DFT results

Q: What does TASK give for rhombohedral CO2 (carbon dioxide) in No. 167?
A: The mean electron mass is 2.71 electron masses.

Q: What does DFT-PBEsol give for monoclinic Ga2S3 in Cc (+1.2% biaxial strain in the (001) plane)?
A: The mean electron mass is 0.23 electron masses.

Task: estimate the r2SCAN+rVV10 result for orthorhombic MoS3 (molybdenum trisulfide) in No. 62.
Answer: mean electron mass 1.19 electron masses

Q: What does DFT-r2SCAN give for α-calcium fluoride?
A: The mean electron mass is 0.56 electron masses.